Within optB88-vdW//rev-vdW-DF2, the decomposition of WOF4* to WOF3* + F* over silicon-terminated tetragonal WSi2(112) with preadsorbed hydrogen (7.2 atoms/nm²) (1.24 nm² cell) (remark: the same calculation in rev-vdW-DF2 missed its lab check on clean surfaces' barriers; the barrier may be too high, as the path starts above the reactants' lowest state; the layer rearranges into a higher form than its reference, and a lower one may exist; any barrier to entering the layer is left out) is found to have an energy of the transition state relative to the gas-phase reactant of 0.06 eV. the reaction Mo((CH3)3CN)(N(CH3)2)2* → Mo((CH3)3CN)(N(CH3)2)* + N(CH3)2* on Mo/N-terminated β-Mo2N(001) was studied in harmonic transition-state theory on r²SCAN+rVV10//rev-vdW-DF2 (remark: the same calculation in rev-vdW-DF2 missed its lab check on barriers; the program warned about an electronic state; only an estimate, as no saddle converged), where its log10 of the forward rate constant in s⁻¹ (200 °C) equals 7.8, its log10 of the forward rate constant in s⁻¹ (300 °C) equals 8.7, its log10 of the forward rate constant in s⁻¹ (400 °C) equals 9.3 and its log10 of the backward rate constant in s⁻¹ (300 °C, per site at unit coverages) equals 8.2. Within LAK on r²SCAN geometries, a Zn atom (bonded to 4 O; 2.96 Å from the defect) at an O vacancy holding one H (charge -1; as H on metal; the missing O was bonded to 1 Ga and 3 Zn; nearest metals Zn at 1.3 Å, Ga at 1.7 Å, Zn at 2.0 Å, Zn at 2.1 Å and Zn at 3.2 Å) in a-Ga-Zn-O (cation ratio Ga:Zn = 1:2) (remark: such values missed their lab check; a learned potential made the glass; it may ionize in a larger cell; metals trap two of the electrons, and in HSE06 such forms are almost never as stable as charge +1) is found to have a quadrupole coupling C_Q of ⁶⁷Zn of -25.7 MHz. the elementary step N2O* → N2* + O* on Ir(111) precovered with 1.9 cyclopentadienyl groups per nm² (1.61 nm² cell) was studied in r²SCAN+rVV10//rev-vdW-DF2 (remark: not checked against measurements; the layer rearranges into a lower form than its reference; the layer has a lower arrangement that the search missed), where its reaction energy (each species adsorbed separately) equals -2.22 eV.